Calculated properties

SnGeSc2Sb2S8 [C222] / PBE (remark: doubtful: it includes the strain energy of another functional's geometry) / formation energy -0.72 eV per atom
spinel CuCr2Se4 / PBE / formation energy -0.48 eV per atom
CeTe [Fm-3m] / r2SCAN (remark: doubtful: it includes the strain energy of another functional's geometry) / formation energy -1.54 eV per atom; vs expt.: formation enthalpy -1.74 eV/atom (calorimetry)
CdCl2-type MnCl2 / LDA (remark: not the ground state; doubtful: it includes the strain energy of another functional's geometry) / formation energy -1.02 eV per atom; vs expt.: formation enthalpy -115.2 kcal/mol (CdCl2 type, 298 K)
Sc2AlN3 [C2/c] / PBEsol / formation energy -1.75 eV per atom
ordered TiS1.5Te0.5 [P3m1] / MACE-MPA-0 (machine-learned potential) (remark: doubtful: it includes the strain energy of another functional's geometry) / formation energy -1.00 eV per atom
NbW4 [I4/mmm] / MACE-MPA-0 (machine-learned potential) / formation energy -0.05 eV per atom
L12 MnNi3 [Pm-3m] / LDA (remark: doubtful: it includes the strain energy of another functional's geometry) / formation energy -0.03 eV per atom
Hf3AlN [Cmcm] / RPBE (remark: doubtful: it includes the strain energy of another functional's geometry) / formation energy -0.93 eV per atom
Li4ZnCdCl8 [F-43m] / PBE / formation energy -1.53 eV per atom
ordered InSb0.25P0.75 [P-43m] / WC / formation energy -0.15 eV per atom
Cs3La2LuS6 [C2/m] / PBE+D3(BJ) (remark: doubtful: it includes the strain energy of another functional's geometry) / formation energy -2.00 eV per atom
ordered HgS0.6Se0.4 [R3m] / PBEsol / formation energy -0.18 eV per atom
In2AlGaO6 [R3] / LDA / formation energy -2.22 eV per atom
HfZrTi2Si8 [Cm] / r2SCAN / formation energy -0.57 eV per atom
ScInNb2S4Se4 [Cm] / r2SCAN (remark: doubtful: it includes the strain energy of another functional's geometry) / formation energy -1.06 eV per atom